RPBE-D3(0) on r²SCAN+rVV10 geometries predicts that one C guest atom on suspended monolayer graphene with a six-vacancy pore (one ring) (remark: barely checked against measurements) has a binding energy (at its deepest site, against the free atom, positive if bound) of 8.05 eV and an energy relative to an adatom on the pristine sheet (at its deepest site) of -6.91 eV.
PBEsol on rescaled r²SCAN geometries predicts that the substitutional Al-P pair (both on Mo sites) in Mo (space group Im-3m) (108-site supercell, pair separation 3.23 Å, lattice-site separation 3.15 Å, 4 common host neighbors) (remark: the same calculation in r2SCAN missed its lab check on indium's pairs in Cu and Ag) has a binding energy (positive if they attract) of -0.127 eV.